DFT results

formula  case  theory  remark  result
fluorinated rutile SnO2(110), with 9.3 F per nm²  reaction SnH* + F* + SiH4(g) → SnH2* + SiH3F(g) at a top Sn atom (originally bonded to 5 O and 1 F), 1.29 nm² cell  r2SCAN+rVV10  not checked against measurements; a state may be metastable; sensitive to the slab's thickness  reaction energy of the ligand's uptake 1.42 eV
interstitial hydrogen near the interfaces of a Hf₀.₅Zr₀.₅O₂/SiO₂ bilayer dielectric on Si(001)  2.8 Å into the amorphous SiO2 from interface 3, the second interface of SiO2 with Hf0.5Zr0.5O2, bonded to 1 O at charge +1, bonded to 1 Hf at charge -1  DFT-HSE06  one site in one model  net spin moment (charge state -1) 0.00 μB; length of the H atom's shortest bond, to Hf (charge state -1) 1.864 Å; intrinsic atomic orbital (IAO) charge of the H atom (charge state -1) -0.36 e
amorphous AlOF  reaction Al* + 3 F* + Ga(NMe2)3(g) → Al vacancy + AlF2(NMe2)(g) + GaF(NMe2)2(g) at a top Al atom (originally bonded to 4 F and 2 O), surface: rebuilt, cell area: 1.39 nm²  HSE06-D3(BJ)//r2SCAN+rVV10  r2SCAN+rVV10 missed its lab check on which materials etch; one site of one small amorphous model  overall reaction energy per atom removed 5.42 eV
amorphous SiO₂ film surface with an areal OH density of 4.1/nm²  trichloro(cyclopentadienyl)hafnium adsorbed, A = 1.45 nm², P = 10 Pa  transition-state theory on ωB97M-V//r2SCAN+rVV10  not checked against measurements; one patch of a glass that a learned potential made; the slab has a lower form  log10 of the equilibrium fractional coverage by the intact molecule, ignoring reactions (250 °C) -3.7